| Compound | Space group | Theory | Result |
|---|---|---|---|
| Ba$_{3}$Pd$_{4}$In$_{2}$ intermetallic | #12 | DFT-r2SCAN | Fermi-level DOS projected onto Ba 5d orbitals (per eV per Ba atom) 0.47; Fermi-level DOS projected onto Pd 4d orbitals (per eV per Pd atom) 0.17; Fermi-level DOS projected onto In 5s orbitals (per eV per In atom) 0.051; Fermi-level DOS projected onto In 5p orbitals (per eV per In atom) 0.67 |
| zinc blende MgSe | - | r²SCAN+rVV10 | VB1–VB2 splitting 0.00 eV |
| FeTi$_{5}$(PO$_{4}$)$_{6}$ | #1 | r²SCAN+U | mean Bader charge on iron atoms 1.58 e; mean Bader charge on titanium atoms 2.21 e; mean Bader charge on phosphorus atoms 3.90 e; mean Bader charge on oxygen atoms -1.50 e |
| Cs2NaAlSb2 | Ibam | r²SCAN+rVV10 | pressure coefficient of the band gap dE_g/dP 20.2 meV/GPa; computed band gap volume deformation potential -0.39 eV; computed direct-gap volume deformation potential a$_{V}$ -0.35 eV; K 19.3 GPa |
| strontium gold scandium telluride SrAuScTe$_{3}$ | #63 | r²SCAN+rVV10 | VB1–VB2 splitting 0.11 eV |
| barium strontium cerium oxide BaSrCe$_{2}$O$_{6}$ | #11 | DFT-r2SCAN | distance to the convex hull 21 meV per atom; cohesion energy 6.30 eV per atom; density ρ 6.02 g cm⁻³ |
| palladium copper arsenide Pd$_{4}$Cu$_{3}$As | #139 | DFT-r2SCAN | ρλ along the worst axis 16.5 ×10⁻¹⁶ Ω m² |
| Gd$_{2}$(CN$_{2}$)NBr | #65 | DFT-r2SCAN | Curie–Weiss temperature -22 K |